DFT results

With HSE06, we obtain for HfW₂N (P4/nmm) an E_f of -0.83 eV per atom.
Calculations on Sr₂Ag₈ZnHg (P6̄m2) with PBEsol yield an E_f of -0.20 eV per atom.
With r2SCAN, we obtain for Zn₂SnSiBiAs₃ (P1) an E_f of -0.14 eV per atom.
Calculations on Cu₂HgSiSTe₂Se (Cm) with PET-OMat-S (machine-learned potential) yield an E_f of -0.20 eV per atom.